DFT results

crystal, space group, functional, remark, result
NaCl-type TbSb, -, r²SCAN+SOC, "The undoped crystal's own electrons and holes change the coefficient by 10 μV/K or more up to 10²¹ per cm³ at 300 K, up to 10²¹ at 600 K and up to 10²¹ at 900 K, and the second set's often at heavier doping and lower temperature too. Those values, of which some even have their sign reversed, hang on the overlap, and on giving electrons and holes the same relaxation time. r2SCAN can close a real gap. In the DFT code and without spin-orbit coupling, HSE06 gives these bands no gap", n_i at 300 K 4.7e+20 per cm³; n_i at 600 K 4.9e+20 per cm³; n_i at 900 K 5.2e+20 per cm³
ZnMg2N2, I4/mmm, HSE06+SOC, -, n_i at 900 K 8.7e+16 per cm³